First-principles data

| compound | space group | method | result |
|---|---|---|---|
| tetragonal AgCuSc₂S₄ | I-4 | DFT (PBEsol) | calculated density 3.739 g/cm^3; average nearest-neighbour interatomic distance 2.352 angstrom; length of lattice vector a 5.475 angstrom; unit-cell parameter c 11.54 angstrom; ⟨d⟩ from the Sc site to its 4 NNs 2.438 angstrom |
| trigonal BeZnSeTe | P3m1 | DFT (PBE) | calculated density 5.014 g/cm^3; average nearest-neighbour interatomic distance 2.430 angstrom; length of lattice vector a 4.013 angstrom; unit-cell parameter c 6.671 angstrom; ⟨d⟩ from the Be site to its 4 NNs 2.415 angstrom |
| monoclinic Hf₂PtNiSi₂ | P2₁/m | DFT (PBEsol) | calculated density 12.31 g/cm^3; average nearest-neighbour interatomic distance 2.478 angstrom; length of lattice vector a 6.447 angstrom; b 3.815 angstrom; unit-cell parameter c 7.319 angstrom; lattice parameter β (conventional cell) 90.77 deg |
| trigonal V₃ReS₆Se₂ | P3m1 | PBE+D3(BJ) | calculated density 5.634 g/cm^3; average nearest-neighbour interatomic distance 2.374 angstrom; length of lattice vector a 3.166 angstrom; unit-cell parameter c 23.40 angstrom; ⟨d⟩ from the V site to its 6 NNs 2.364 angstrom |